formula; space group; method; result
HfMnTi; Amm2; r²SCAN; "magnetisation 0.050 T; spin polarisation at Fermi level 20 %"
BBaF5; Pmn2_1; r²SCAN shifted to the HSE06 gap; "onset of direct absorption at 1 per μm 10.13 eV; computed onset above band gap 0.12 eV; onset of direct absorption at 10 per μm 10.60 eV; direct absorption at 589 nm 0.00 per μm; efficiency of an ideal solar cell 0.5 μm thick by direct absorption 0.0 %"
SrNiIn3; I4mm; r²SCAN; "mean Bader charge (Sr) 1.37 e; mean Bader charge (Ni) -0.66 e; mean Bader charge (In) -0.24 e"
Ga2Ge2Sr; P-3m1; r²SCAN; "field gradient Vzz (Sr) 0.15 ×10²¹ V/m²; field gradient's asymmetry (Sr) 0.00; quadrupole coupling size (Sr) 1.11 MHz; highest NQR line (Sr) 0.185 MHz; field gradient Vzz (Ga) 2.71 ×10²¹ V/m²; field gradient's asymmetry (Ga) 0.00"